First-principles data

| Compound | Symmetry | System | Functional | Remark | Result |
|---|---|---|---|---|---|
| bare Mo(110) | - | C atom (bonded to H and 2 C, and to Mo of the surface; C-C 1.43 to 1.45 Å, C-surface Mo 2.53 Å; one of 3 alike) of intact adsorbed benzaldehyde, coverage 0.89 per nm² | PBEsol ΔSCF on r²SCAN+rVV10 geometries | not checked against measurements | core-level C 1s binding-energy shift (relative to C bonded to H and 2 C in gaseous benzaldehyde, 1.38 and 1.40 Å from its heavy neighbours, after adding the adsorbate-free surface's work function) -1.26 eV |
| amorphous SiC:H with a hydrogen content of 42 at.% (simulation cell Si$_{40}$C$_{44}$H$_{60}$) | - | reaction Si-Si + NH3 → Si-NH2 + H-Si of one molecule with one Si-Si bond, at one 2.39 Å bond picked for a low product, with the attacked Si bonded to 1 H, 2 C and 1 Si, and the leaving Si to 2 C and 2 Si at angles of 95°, 115° and 130° to the bond | transition-state theory on r²SCAN+rVV10 | not checked against measurements; the glass is a bond-switching model; other bonds change too; no tunnelling or back reaction | log10 of the prefactor in s⁻¹ (including the zero-point term, 25 °C) 15.2; log10 of the rate constant in s⁻¹ (once the molecule is beside the bond, 400 °C) -11.3; log10 of the rate per bond in s⁻¹ (in equilibrium with the gas at 1 bar, 400 °C) -19.1; log10 of the prefactor in s⁻¹ (including the zero-point term, 400 °C) 13.7; log10 of the rate constant in s⁻¹ (once the molecule is beside the bond, 900 °C) -1.1; log10 of the rate per bond in s⁻¹ (in equilibrium with the gas at 1 bar, 900 °C) -8.7 |
| amorphous Al$_{2}$O$_{3}$ with 7.2×10¹⁴ OH/cm² | - | reaction C2H5S* + H* → EtSH at a full inhibitor layer of ethanethiol (bound by EtSH + OH* → C2H5S* + H2O; 4.5 per nm²), 1.11 nm² cell | transition-state theory on optB88-vdW//r²SCAN+rVV10 | r2SCAN+rVV10 missed its lab check on layers' densities and losses; one patch of a glass that a learned potential made; the slab has a lower form; with estimated vibrations | Arrhenius activation energy of desorption of the gaseous product (250 °C) 1.14 eV; log10 of the rate constant of desorption of the gaseous product in s⁻¹ (250 °C) 6.3 |
| gas-phase reaction AlF → Al + F | - | - | a collision-limit estimate on CCSD(T)//PBE0-D3(BJ) with Lindemann falloff | not checked against measurements | log10 of an upper bound on the rate constant in s⁻¹ (300 °C, in 100 Pa of N2) -53.7 |
| a-InGaZnO$_{4}$ at a low density of 5.53 g/cm³ | - | O atom (bonded to 1 Ga and 3 Zn at 1.87 to 2.07 Å), defect-free, quenched sample 7 | HSE06 on r²SCAN geometries | such values missed their lab check; a learned potential made the glass | quadrupole coupling C_Q of ¹⁷O -3.05 MHz |
| WSi2 | I4/mmm | (213) surface, axes: 3.2 × 3.2 × 7.9 Å | r²SCAN+rVV10//rev-vdW-DF2 | not checked against measurements | surface energy 2.97 J/m² |
| glassy HfF$_{4}$ | - | reaction Hf* + 4 F* + SiH4(g) → Hf vacancy + HfHF3(g) + SiH3F(g) at a top Hf atom (originally bonded to 6 F), 1.39 nm² cell | RPBE//r²SCAN+rVV10 | r2SCAN+rVV10 missed its lab check on which materials etch; one site of one small amorphous model | overall reaction energy per atom removed 1.72 eV |
| ZnSe | No. 216 | substitutional Ag on the Zn site at the (111) intrinsic stacking fault, charge -1 | r²SCAN | not checked against measurements | segregation energy (on the site nearest the fault plane, negative if bound, from the side of the polar fault on which the guest's energy is lower) -0.002 eV; segregation energy (on the lowest site near the fault, negative if bound, from the side of the polar fault on which the guest's energy is lower) -0.008 eV |
| L21 AgAuZn$_{2}$ | - | (001) top surface, current along [110], single crystal with fully diffuse surfaces | r²SCAN + a Boltzmann size-effect model | not checked against measurements; its bulk resistivity comes from a calculation that missed its lab check | thin-film resistivity at 295 K (5 nm thick) 15.6 μΩ cm; thin-film resistivity at 295 K (10 nm thick) 11.3 μΩ cm; thin-film resistivity at 295 K (20 nm thick) 8.87 μΩ cm |
| B at the Σ5 (210)[001] symmetric tilt grain boundary in fcc Ir | - | substituting for Ir on the boundary plane, one solute atom per 0.83 nm² | r²SCAN | this method missed its lab check; the solute relaxes over 1 Å off that site | segregation energy from an interstitial site in bulk Ir (negative if bound) -1.00 eV |
| t-phase HfO$_{2}$ (space group P42/nmc) with 12.5 cation% Si | - | stress-free, one quasi-random Hf28Si4O64 cell | HSE | the same calculation in r2SCAN+rVV10 missed its lab check; the tetragonal cell is distorted, and is tetragonal only on average; the cell is held, and may deform if free | mean static permittivity (at fixed strain) 24.4; lowest principal static permittivity (at fixed strain) 16.9; middle principal static permittivity (at fixed strain) 22.4; highest principal static permittivity (at fixed strain) 33.8 |
| 4H-SiC | - | zinc dopant on a silicon site (Zn$_\text{Si}$), 4H polytype, charge 0, spin 1, on the hexagonal site of Si, about Cs symmetry, nucleus: Si with 4 C at 1.85 to 1.89 Å, 1.85 Å from the atom with the most spin, mean of 2 alike | HSE | - | net spin on the atom (in its Voronoi cell) 0.004 electrons; net s spin on the atom (in its PAW sphere) -0.002 electrons; net p spin on the atom (in its PAW sphere) -0.004 electrons; net d spin on the atom (in its PAW sphere) 0.007 electrons |
| monoclinic Ga$_{2}$O$_{3}$ | - | interstitial sulfur atom (S$_\text{i}$), in the lowest form on its migration path | r²SCAN | a rival form or path lies close; not checked against measurements | lowest principal value of the elastic dipole (positive if it expands the crystal) (charge +2, Fermi level at the valence band top) 18.7 eV; middle principal value of the elastic dipole (positive if it expands the crystal) (charge +2, Fermi level at the valence band top) 26.4 eV; highest principal value of the elastic dipole (positive if it expands the crystal) (charge +2, Fermi level at the valence band top) 28.0 eV |
| NH$_{2}$/OH/NH-terminated amorphous Si$_{2}$N$_{2}$O (1.7, 3.4 and 3.4 groups/nm², respectively) | - | reaction O-H* + HfCp(NMe2)3 → O-Hf(C5H5)(NMe2)2* + HNMe2 (HfCp(NMe2)3 = (cyclopentadienyl)tris(dimethylamido)hafnium), 1.18 nm² cell | optB88-vdW//r²SCAN+rVV10 | not checked against measurements; its edge-sharing tetrahedra may be unusually reactive; one patch of a glass that a learned potential made; the slab has a lower form | reaction energy (from the separated reactants to the adsorbed products) -2.01 eV; reaction energy (from the separated reactants to the separated products) -1.63 eV; desorption energy of the gaseous product 0.38 eV |
| F at the Σ3 symmetric tilt boundary with (112) boundary plane and [1$\bar{1}$0] tilt axis in fcc Cu | - | one solute atom per 0.63 nm² | RPBE | only its sign in r2SCAN was checked against measurements | Rice-Wang change in the work of separation per solute atom (negative if embrittling) (solute at its most stable site on either fracture surface) -2.22 eV |
| Zr (single atom) / free-standing pristine 1L 1H-MoTe$_{2}$ | - | at the transition state for passing through | r²SCAN+rVV10 | the top is a crossing of two electronic states | distance from the sheet's mid-plane 2.60 Å; Bader charge of Zr 1.24 e; Hirshfeld moment of Zr 0.40 μB; net spin moment 2 μB; shortest Zr-Te distance 2.64 Å; shortest Zr-Mo distance 2.75 Å |
| gas-phase DEA channel Pt(CO) + e⁻ → Pt⁻ + CO | - | - | CCSD(T)//ωB97X-D3(BJ) | not checked against measurements; includes a large, rough spin-orbit shift | thermochemical threshold energy at 0 K 0.74 eV |
| amorphous SiO$_{2}$ slab terminated by 4.1 F per nm² | - | HfCl4 adsorbed, 1.45 nm² cell | transition-state theory on ωB97M-V//r²SCAN+rVV10 | not checked against measurements; one patch of a glass that a learned potential made; the slab has a lower form | Arrhenius activation energy of molecular desorption (250 °C) 0.55 eV; log10 of the rate constant of molecular desorption in s⁻¹ (150 °C) 9.8; log10 of the rate constant of molecular desorption in s⁻¹ (250 °C) 11.1; log10 of the rate constant of molecular desorption in s⁻¹ (350 °C) 11.9; log10 of the rate constant of molecular desorption in s⁻¹ (450 °C) 12.5 |
| β-Si3N4(0001) with 6.0 NH2 and 6.0 NH per nm² | - | C atom (in C4H12NSi; bonded to 3 H and C; one of 2 alike) of the adsorbed product of the step N-H* + SiH2(NEt2)2 → N-SiH2(NEt2)* + HNEt2, coverage 0.67 per nm² | r²SCAN ΔSCF on r²SCAN+rVV10 geometries | not checked against measurements; the product may have lower forms | core-level C 1s binding-energy shift (relative to C bonded to 3 H and C in gaseous SiH2(NEt2)2) -0.88 eV; initial-state part of the C 1s shift (relative to C bonded to 3 H and C in gaseous SiH2(NEt2)2) -0.16 eV; final-state (screening) part of the C 1s shift (relative to C bonded to 3 H and C in gaseous SiH2(NEt2)2) -0.72 eV |
| a shorted capacitor of tetragonal (P4mm) KNbO3 (001) between Ru-ended RuAl(001) electrodes | - | 17 cation planes thick, ending in KO, CsCl-type RuAl strained to fit the film, abrupt single-domain model, planes counted from the interface that the polarization points away from | r²SCAN+rVV10 | not checked against measurements; the electrode is strained by up to 5.8% | density of states at the Fermi level in cation plane 7 3.9e-05 per eV per cation; density of states at the Fermi level in cation plane 8 0.0032 per eV per cation; density of states at the Fermi level in cation plane 9 0.00012 per eV per cation; density of states at the Fermi level in cation plane 10 0.012 per eV per cation; density of states at the Fermi level in cation plane 11 0.00037 per eV per cation; density of states at the Fermi level in cation plane 12 0.035 per eV per cation |
| wurtzite Al$_{0.75}$Sc$_{0.25}$N doped with Ge (6.25% of cation sites), charge-compensated by cation vacancies (2.08% of cation sites) | - | stress-free, one quasi-random Al32Sc12Ge3N48 cell, single domain | HSE | not checked against measurements | elastic constant C11 321 GPa; elastic constant C12 142 GPa; elastic constant C13 117 GPa; elastic constant C33 241 GPa; elastic constant C44 100 GPa |
| the gas-phase dissociative electron attachment e⁻ + Si(iBu)Cl3 → SiCl3 + iBu⁻ | - | - | ωB97M-V//ωB97X-D3(BJ) | not checked against measurements | thermochemical threshold energy at 0 K 3.90 eV |
| clean Ru(0001) | - | HfCl4 adsorbed on a full inhibitor layer of butylphosphonic acid (bound by BuPO3H2 → PC4H10O3* + ½ H2; 5.7 per nm²), 1.57 nm² cell | r²SCAN+rVV10 | the reference layer relaxed to a lower form | shortest distance from the molecule's Hf to an inhibitor's H 2.96 Å; height of the precursor's Hf above the undisturbed layer's top heavy atom 2.0 Å; net Bader charge of the adsorbed molecule -0.04 e |
| perovskite TbScO3 | - | stress-free, space group Pnma, pseudocubic axes a ≤ b ≤ c, single domain at 0 K and fixed strain | r²SCAN+rVV10 with PBEsol's Born charges and ε∞ | - | lowest principal static permittivity 21.4; middle principal static permittivity 24.8; highest principal static permittivity 28.6 |